First-principles data

When rhombohedral GeBi2Te4 (space group R-3m, No. 166) (fixed SnBi2Te4 cell) is calculated with r²SCAN+rVV10, the average nearest-neighbor distance is 3.054 Å and the average Ge-site bond length (6 nearest neighbors) is 3.034 Å. When cubic Ti7Ge (space group Pm-3, No. 200) is calculated with HSE06, the lowest zone-center optical phonon frequency (negative if imaginary) is 111.9 cm-1. We ran PET-MAD-S 1.6 (machine-learned potential) on Fr2RbBiH6 (space group Fm-3m) and found that its bulk modulus is 18 GPa. We ran SevenNet-l3i5 (machine-learned potential) on Pb5STe4 (space group C2/m) and found that its lowest zone-center optical phonon frequency (negative if imaginary) is 12.86 cm-1. When Pd2Ni2GeSi (space group P4mm) is calculated with rev-vdW-DF2, the E_f is -0.56 eV/atom. We ran SevenNet-0 (machine-learned potential) on cubic Nb3CrC4 (space group Pm-3m, No. 221) and found that its bulk modulus is 311 GPa. We ran PET-MAD-S 1.6+D3(BJ) (machine-learned potential) on hexagonal La3CuSnSe7 (space group P63, No. 173) (-1.5% uniaxial strain parallel to [11-20]) and found that its lowest zone-center optical phonon frequency (negative if imaginary) is 19.95 cm-1. In the lab, RuSi (Pm-3m) shows a = 2.909 Å (CsCl type) and a density of 8.5 g/cm³ (β, B2). We ran r2SCAN on CsCl-type ruthenium monosilicide (space group Pm-3m, No. 221) and found that its cell parameter a is 2.912 Å, its density ρ is 8.684 g/cm3, its average nearest-neighbor distance is 2.522 Å and its shortest interatomic distance involving Ru is 2.522 Å. We ran r2SCAN on monoclinic BeZn3SeTe3 (space group Cm, No. 8) and found that its average electron effective mass is 0.19 m₀. When tetragonal MgCuNi2C (space group P4/mmm, No. 123) is calculated with PET-OMat-S (machine-learned potential), the single-crystal elastic constant C44 is 39.69 GPa, the ν (Hill average) is 0.331, the longitudinal sound speed in the polycrystalline material is 6.182 km s⁻¹, the isotropic aggregate VS is 3.106 km s⁻¹ and the Debye temperature from elastic constants is 461.1 K. We ran PET-OMat-S+D3(BJ) (machine-learned potential) on tetragonal Sn5C3 (space group I-42m, No. 121) and found that its volume per atom is 20.0 Å3/atom. When H8PNF2 (space group F-43m) is calculated with LDA (remark: doubtful: the cell and its end members may not have kept one structure), the mixing enthalpy with respect to P-43m H4NF and P-43m H4PF is 38.44 meV per atom.